DFT results

| crystal | space group | theory | computed minimum direct band gap [eV] |
|---|---|---|---|
| NaPSe$_{2}$ | R3m, rhombohedral | r2SCAN | 1.155 |